Computed values

With DFT-HSE06, we obtain for ordered Ba0.5Sr0.5AgGa3 (Amm2) an enthalpy of formation of -0.4 eV/atom.